r2SCAN+rVV10 run on AgPtSe4 (Imma) finished: DOS at the Fermi level (SOC included) = 0.32 per eV per atom
r2SCAN run on LaOsGe3 (I4mm) finished: DOS at the Fermi level (SOC included) = 0.39 per eV per atom
r2SCAN run on ScPtAs (F-43m) finished: DOS at the Fermi level (SOC included) = 0.00 per eV per atom
r2SCAN run on Ti2MnPtC (P4/mmm) finished: DOS at the Fermi level (SOC included) = 0.75 per eV per atom, spin-orbit-corrected cohesive energy E_coh = 5.77 eV atom⁻¹
r2SCAN run on Hf3Zr2TaN6 (C2/m) finished: DOS at the Fermi level (SOC included) = 0.33 per eV per atom, spin-orbit-corrected cohesive energy E_coh = 7.21 eV atom⁻¹
r2SCAN run on Zr3Pt (Pm-3n) finished: DOS at the Fermi level (SOC included) = 1.18 per eV per atom, spin-orbit-corrected cohesive energy E_coh = 6.08 eV atom⁻¹
r2SCAN run on LaIrSn (P-62m) finished: DOS at the Fermi level (SOC included) = 0.61 per eV per atom
r2SCAN run on HfRh6Ge3P (P-6m2) finished: DOS at the Fermi level (SOC included) = 0.46 per eV per atom
r2SCAN run on NiPt6Ga2 (C2/m) finished: DOS at the Fermi level (SOC included) = 0.60 per eV per atom
r2SCAN run on Sr5Au4Sn (P4/mmm) finished: DOS at the Fermi level (SOC included) = 0.61 per eV per atom
r2SCAN run on Pd5Au5In2 (C2/m) finished: DOS at the Fermi level (SOC included) = 0.34 per eV per atom
r2SCAN run on Sr3RhSn2 (Pnma) finished: DOS at the Fermi level (SOC included) = 0.54 per eV per atom
r2SCAN run on TaRh2 (Pnma) finished: DOS at the Fermi level (SOC included) = 0.41 per eV per atom, spin-orbit-corrected cohesive energy E_coh = 6.63 eV atom⁻¹
r2SCAN run on Y4Fe3IrSi4 (P-4m2) finished: DOS at the Fermi level (SOC included) = 0.58 per eV per atom, spin-orbit-corrected cohesive energy E_coh = 5.26 eV atom⁻¹
r2SCAN run on La6AuSn2 (P-62m) finished: DOS at the Fermi level (SOC included) = 0.71 per eV per atom
r2SCAN run on CoAuSe4 (P2/m) finished: DOS at the Fermi level (SOC included) = 0.06 per eV per atom
r2SCAN run on Ag3Au8Al2 (P2/m) finished: DOS at the Fermi level (SOC included) = 0.29 per eV per atom
r2SCAN+rVV10 run on AgTeCl (C2/m) finished: DOS at the Fermi level (SOC included) = 0.33 per eV per atom
r2SCAN+rVV10 run on BaPd2Bi2 (P4/nmm) finished: DOS at the Fermi level (SOC included) = 0.52 per eV per atom
r2SCAN run on CaPtSi2 (Cmcm) finished: DOS at the Fermi level (SOC included) = 0.37 per eV per atom, spin-orbit-corrected cohesive energy E_coh = 4.99 eV atom⁻¹
r2SCAN+rVV10 run on Sr2C2At (C2/c) finished: DOS at the Fermi level (SOC included) = 0.52 per eV per atom
r2SCAN run on LaY2Pt (Pnma) finished: DOS at the Fermi level (SOC included) = 0.86 per eV per atom, spin-orbit-corrected cohesive energy E_coh = 5.01 eV atom⁻¹
r2SCAN run on Ca3InSn2 (P4/mmm) finished: DOS at the Fermi level (SOC included) = 0.39 per eV per atom
r2SCAN run on Mg3AlSn2 (Cmmm) finished: DOS at the Fermi level (SOC included) = 0.36 per eV per atom